Computed values

HSE06 on r²SCAN geometries run on amorphous InGaZnO4 with a low mass density of 5.53 g cm⁻³, O atom (bonded to 2 In and 1 Zn; 3.48 Å from the defect) at interstitial H (charge -1; as a hydroxyl; nearest metals Zn at 2.4 Å, In at 2.5 Å, In at 2.5 Å, In at 2.6 Å and Ga at 2.9 Å) (remark: such values missed their lab check; a learned potential made the glass; it may ionize in a larger cell; metals trap two of the electrons, and in HSE06 such forms are almost never as stable as charge +1) finished: ¹⁷O C_Q = 5.42 MHz
DFT (r2SCAN) run on amorphous InZnO_x (In/Zn = 1/2), O atom (bonded to 4 Zn; 2.78 Å from the defect) at an O vacancy holding two H (charge 0; as two H on metals; the missing O was bonded to 2 In and 2 Zn; nearest metals Zn at 1.9 Å, In at 2.1 Å, In at 2.2 Å, Zn at 3.0 Å and Zn at 3.3 Å) (remark: such values missed their lab check; a learned potential made the glass; the sign means little, as η is near 1) finished: ¹⁷O C_Q = 1.24 MHz, EFG asymmetry parameter η = 1
LAK on r²SCAN geometries run on amorphous Ga2O3, O atom (bonded to 3 Ga; 3.46 Å from the defect) at an O vacancy (charge 0; the missing O was bonded to 3 Ga; nearest metals Ga at 1.2 Å, Ga at 1.9 Å, Ga at 2.5 Å, Ga at 3.3 Å and Ga at 3.4 Å) (remark: such values missed their lab check; a learned potential made the glass; includes a lasting rearrangement of the glass) finished: ¹⁷O C_Q = 5.87 MHz
LAK on r²SCAN geometries run on amorphous InGaO_x (In/Ga = 1/1), O atom (bonded to 1 In and 2 Ga at 1.85 to 2.05 Å), undefected host, quenched structure no. 1 (remark: such values missed their lab check; a learned potential made the glass) finished: ¹⁷O C_Q = 5.41 MHz